Simulation summary

Zn on Ga's site in GaAl7N8 (Cm) (an ordered alloy, with the pure elements as reservoirs) was studied in r2SCAN with HSE06 band edges (remark: not checked against measurements), where its formation energy with Fermi level in mid gap equals 1.42 eV and its most stable charge with Fermi level in mid gap equals -1 e.
Interstitial Cr in zinc-blende InP (F-43m) (with the pure elements as reservoirs) was studied in r2SCAN+rVV10 with HSE06 band edges (remark: a lower state may be missing; not checked against measurements), where its formation energy with Fermi level in mid gap equals 1.12 eV and its most stable charge with Fermi level in mid gap equals 1 e.